Calculated properties

Crystal	Symmetry	System	Theory	Remark	Result
TiTa2AlC2 (titanium tantalum aluminum carbide)	P63/mmc	neutral missing carbon atom, 48-site supercell	DFT-r2SCAN	-	mean outward NN displacement Δr around the defect 0.054 Å; largest atomic shift in the host crystal 0.082 Å
Sb2 Sc3 Te1	P63/mmc	neutral tellurium-on-scandium antisite (next to 6 Sb), 48-site supercell	DFT-r2SCAN	-	mean outward NN displacement Δr around the defect 0.029 Å; largest atomic shift in the host crystal 0.141 Å
cadmium oxide (CdO)	I4/m	neutral missing cadmium atom, 24-site supercell	DFT-r2SCAN	-	mean outward NN displacement Δr around the defect 0.358 Å; largest atomic shift in the host crystal 0.956 Å
Hg2 Si1 Te4	I-42m	neutral missing mercury atom, 35-site supercell	DFT-r2SCAN	-	mean outward NN displacement Δr around the defect -0.414 Å; largest atomic shift in the host crystal 0.492 Å
ordered Mg0.5Hg0.5Te	P-4m2	neutral missing mercury atom, 32-site supercell	DFT-r2SCAN	-	mean outward NN displacement Δr around the defect -0.237 Å; largest atomic shift in the host crystal 0.239 Å
Ge1 O4 Ti1	Cm	neutral missing oxygen atom (site 1 of 8), 36-site supercell	DFT-HSE06	-	mean outward NN displacement Δr around the defect -0.003 Å; largest atomic shift in the host crystal 0.822 Å
Ag-Cu-In compound AgCu4In	F-43m	neutral missing copper atom, 24-site supercell	DFT-r2SCAN	-	mean outward NN displacement Δr around the defect -0.054 Å; largest atomic shift in the host crystal 0.067 Å
O8 Si1 Ti1 Zr2	Cmm2	neutral missing zirconium atom (site 2 of 2), 48-site supercell	DFT-HSE06	-	mean outward NN displacement Δr around the defect 0.065 Å; largest atomic shift in the host crystal 0.219 Å
Ag2CdI4	I-42m	neutral I vacancy, 35-atom cell	DFT-r2SCAN	-	mean outward NN displacement Δr around the defect 1.306 Å; largest atomic shift in the host crystal 1.893 Å
ordered Zr0.25Ti0.75O2	P-4m2	neutral missing titanium atom (site 1 of 2), 48-site supercell	DFT-r2SCAN	-	mean outward NN displacement Δr around the defect 0.149 Å; largest atomic shift in the host crystal 0.535 Å
Sc10In3Te3	P-62m	neutral Sc vacancy (next to 3 In, 10 Sc and 2 Te), 32-atom cell	DFT-r2SCAN	doubtful: the result may have an error that comes from the set-up or the analysis	mean outward NN displacement Δr around the defect -0.002 Å
V-Co-Zn compound VCo5Zn2	I4/mmm	neutral missing cobalt atom (next to 6 Co, 2 V and 4 Zn), 32-site supercell	DFT-PBEsol	-	mean outward NN displacement Δr around the defect -0.016 Å; largest atomic shift in the host crystal 0.053 Å